DFT results

decomposition of adsorbed (CH3)2NNH2 to adsorbed N(CH3)2 and NH2 over the Mo/N-terminated (001) surface of β-Mo2N
functional: harmonic transition-state theory on r2SCAN+rVV10//rev-vdW-DF2
remark: the same calculation in rev-vdW-DF2 missed its lab check on barriers
200 °C forward rate constant, log10(k/s⁻¹): 10.9
300 °C forward rate constant, log10(k/s⁻¹): 11.3
400 °C forward rate constant, log10(k/s⁻¹): 11.6
log10 of the site-normalized backward rate constant in s⁻¹ at unit coverages, 300 °C: -6.7
log10 of the fraction of gas-phase collisions with the surface that lead to reaction at 300 °C: 0.0

gas-phase dissociative ionization e⁻ + AsH2(OMe) → AsH(OMe)⁺ + H + 2 e⁻
functional: CCSD(T)//ωB97X-D3(BJ)
remark: not checked against measurements
thermochemical onset at 0 K: 10.87 eV

corundum (Al2O3), Si–vacancy complex (Si_Al–V_O), charge 0, spin 1/2, about C1 symmetry, nucleus: O with 4 Al at 1.84 to 2.04 Å, 4.18 Å from the atom with the most spin
functional: HSE
remark: this charge is never the stable one
¹⁷O HFC principal value Aii (lowest in magnitude): -51.1 MHz
¹⁷O HFC principal value Aii (second largest in magnitude): -51.2 MHz
¹⁷O HFC principal value Aii (greatest in magnitude): -68.1 MHz
core-polarization contribution to the ¹⁷O isotropic hyperfine coupling constant: 3.53 MHz

single gas-phase pair of neutral Zn and Sr atoms, lowest-energy electronic solution found, vs. two non-interacting atoms
functional: scalar-relativistic LDA
remark: not checked against measurements
potential energy of interaction with the atoms 2 Å apart: 4.028 eV
potential energy of interaction with the atoms 2.2 Å apart: 2.345 eV
potential energy of interaction with the atoms 2.4 Å apart: 1.395 eV
potential energy of interaction with the atoms 2.6 Å apart: 0.637 eV
potential energy of interaction with the atoms 2.8 Å apart: 0.194 eV
potential energy of interaction with the atoms 3 Å apart: -0.049 eV